Calculated properties

rev-vdW-DF2 gives a Br_Te center (next to 3 Ti) in trigonal MoSe₂Te₂Ti in P3m1, trigonal (1 in 8) an electronic density of states near the Fermi level (within about 0.4 eV) of 0.462 states/eV per atom.
r²SCAN predicts that the (11-20) surface of TiNbInC in P-6m2 (6.3 Å film) has an electronic density of states near the Fermi level (within about 0.2 eV) of 0.543 states/eV per atom.
GGA-PBE predicts that cubic intermetallic PtFeCo₆ in Fm-3m, cubic has a computed band gap of 0.00 eV.
GGA-PBE predicts that a Si_Ga center (site 2 of 5) in trigonal gallium aluminum nitride Ga₅AlN₆ in P3m1, trigonal (20% Si) (remark: doubtful) has a total spin moment per cell of 0.314 μB and a highest spin moment of any atom of 0.157 μB.
CHGNet 0.3.0 (machine-learned potential) predicts that the (11-20) surface plane of rhombohedral intermetallic PdAu in R-3m, rhombohedral (5.7 Å film) has a surface energy γ of 0.82 J/m^2.
rev-vdW-DF2 gives a freestanding sheet of monoclinic MoS₃Se₃W₂ in Cm, monoclinic (2 layers) (remark: doubtful) a conduction-band effective mass of 0.46 m0.
r²SCAN predicts that a neutral Ta vacancy in ferroelectric LiTaO3 in R3c (40-atom cell) (remark: doubtful: the moment doesn't fit the electron count, so bands are partly filled on this k-mesh) has a total spin moment per cell of 2.052 μB and a highest spin moment of any atom of 0.655 μB.
r²SCAN+rVV10 predicts that rhombohedral B₂CSe in R3m, rhombohedral has a directionally averaged hole effective mass (harmonic mean) of 0.345 m0.
PBE+D3(BJ) gives monoclinic Pt₃S₂Se₆Sn in P2/m, monoclinic an a of 5.165 Å, a lattice parameter b of 3.732 Å, a lattice parameter c of 12.93 Å, a mass per unit volume of 8.273 g/cc, a mean nearest-neighbor separation of 2.487 Å and a conventional-cell β of 90.53 deg.
PET-MAD-S 1.6 (machine-learned potential) predicts that monoclinic intermetallic RhCuAl₂ in C2/m, monoclinic (remark: without LO-TO splitting) has a maximum zone-center phonon frequency (no LO-TO splitting) of 380 cm^-1.
GGA-PBEsol predicts that the (100) surface plane of tetragonal cerium iridium silicide CeIr₂Si₂ in I4/mmm, tetragonal (8.1 Å film) has an E_vac − E_F of 4.33 eV.
r²SCAN predicts that the (11-20) surface plane of trigonal SSeZn₂ in P3m1, trigonal (7.8 Å film) has an electron affinity χ of 3.34 eV.